PET-OMat-S (machine-learned potential) run on GaAlSb2 (space group P3m1), -4.5% biaxial strain in the (11-20) plane, other dimensions held finished: lowest q = 0 optical phonon frequency ν_opt (minus sign if imaginary) = 28.20 cm-1
DFT (r2SCAN) run on BaGa2H2 (space group P-3m1), +3% uniaxial strain along [0001], other dimensions held finished: lowest q = 0 optical phonon frequency ν_opt (minus sign if imaginary) = 90.63 cm-1